1. C-type Dy$_2$O$_3$, Cr$_{i}$: r2SCAN with HSE06 band edges (remark: a lower state may be missing; an unsure finite-size correction) zero-phonon line energy E$_{ZPL}$ for capture of a hole by the defect with charge +2 3.18 eV, relaxation energy for hole capture in charge state +2 1.63 eV, average phonon energy ⟨ħω⟩ for hole trapping at a defect of charge +2 46 meV, lower-bound Huang-Rhys factor for capture of a hole by the defect with charge +2 35.3, classical activation barrier to radiationless hole capture at a centre of charge +2 0.37 eV, photoluminescence linewidth at 300 K for recombination of a valence-band hole with the defect in charge state +2 0.77 eV
2. w-AlN, Ge$_{Al}$–Si$_{Al}$ center, charge -1, spin 1/2, about Cs symmetry, nucleus: Ge with 2 N at 2.03 Å, part of the defect and with the most spin: DD-PBE0 on HSE06 geometries (remark: this charge is never the stable one) ⁷³Ge NQCC (eQV_zz/h) 60.9 MHz, ∫(ρ↑ − ρ↓) dV over the atom's Voronoi cell 0.440 electrons